RPBE predicts that a Si dangling bond (backed by three Si, a centre of the Pb family) near the interface of SiO2/Si0.75Ge0.25(110) strained to Si (0.7 Å into the Si0.75Ge0.25 from interface 2, total charge 0, reaction: Si-H + H2O → Si-OH + H2) (remark: one path at one site in one model; the bonds that change differ from those named; the products have a lower arrangement; not checked against measurements) has an energy of the final state relative to the neutral passivated site alone and H2O in the gas of 1.47 eV.